DFT results

Crystal	Space group	Functional	Remark	N(E) within ~0.4 eV of E_F [states/eV per atom]
CaPd6Ta	P4/mmm	r2SCAN	doubtful	0.247